DFT results

When Bi8Ti4O21 [C2] is calculated with r2SCAN meta-GGA, the slope of E_g versus pressure is 27.3 meV/GPa, the calculated band-gap deformation potential dE_g/d ln V is -2.06 eV, the calculated volume deformation potential of the minimum direct band gap is -0.70 eV and the bulk modulus B is 75.5 GPa.
We ran r2SCAN meta-GGA on Y6MnSi2S14 [P3] and found that its slope of E_g versus pressure is -37.9 meV/GPa, its calculated band-gap deformation potential dE_g/d ln V is 2.70 eV, its calculated volume deformation potential of the minimum direct band gap is 2.60 eV, its d ln M/d ln V is 0.02 and its bulk modulus B is 71.4 GPa.